compound  system  method  remark  base-10 logarithm of the reaction probability per incident gas molecule at 300 °C, if not blocked by the layer
SiH(CH<sub>3</sub>)<sub>3</sub>(a) → SiH(CH<sub>3</sub>)<sub>2</sub>(a) + CH<sub>3</sub>(a) on chlorine-precovered ruthenium (0001) at 5.9 Cl nm⁻²  1.02 nm² of surface per periodic cell  harmonic transition-state theory on RPBE//rev-vdW-DF2  the barrier may be too high, as the path starts above the reactants' lowest state; any barrier to entering the layer is left out; only an estimate, as no saddle converged; may be too fast, as any rise to the separated fragments isn't counted  -21.1
dissociation of adsorbed H<sub>2</sub>O<sub>2</sub> into 2 adsorbed OH on Ir(111) at a Cp precoverage of 1.9 nm⁻²  1.61 nm² of surface per periodic cell  harmonic transition-state theory on RPBE//rev-vdW-DF2  the layer has a lower arrangement that the search missed; any barrier to entering the layer is left out  -3.8
*MoO<sub>2</sub>Br<sub>2</sub> → *MoO<sub>2</sub>Br + *Br on CO*-precovered Mo(321), 7.2 CO* nm⁻²  1.11 nm² of surface per periodic cell  harmonic transition-state theory on RPBE//rev-vdW-DF2  the saddle has no imaginary mode on a rigid slab; the layer rearranges into a higher form than its reference, and a lower one may exist; may be too fast, as any rise to the separated fragments isn't counted  0.0